First-principles data

[La(C6H5O2)(H2O)7]²⁺ dissolved in water (dodecahedral, singlet, ligand bound by 1 phenolic O, protonated at phenolic O; ligand, in any protonation state: catecholate) was studied in B3LYP-D4/C-PCM with 12 explicit outer waters, where its mean bond length from La to the ligand's phenolic O equals 2.425 Å, its mean La–O(H2O) bond length equals 2.675 Å, its number of H-bonds donated to outer-shell waters equals 12 and its number of HOH···solute hydrogen bonds from the outer waters equals 7.